Computed values

At the HSEsol level, a TaNiGe(001) slab (Pnma, No. 62) (10.7 Å thick) shows a density of states N(E) averaged over approximately EF ± 0.2 eV of 0.480 states/eV per atom.
At the PBEsol level, a Pd4Au2Cu5(100) slab (C2/m, No. 12) (19.2 Å thick) (remark: doubtful) shows a density of states N(E) averaged over approximately EF ± 0.2 eV of 0.347 states/eV per atom.
According to HSE03, the (10-10) surface of Mg2FeGa3 (P63/mmc) (13.5 Å film) has a density of states N(E) averaged over approximately EF ± 0.2 eV of 0.239 states/eV per atom and a maximum spin magnetic moment on a single atom of 2.871 μ_B.
According to MGGAC, Sc3SeS2 (Immm) has a density of states N(E) averaged over approximately EF ± 0.2 eV of 0.520 states/eV per atom.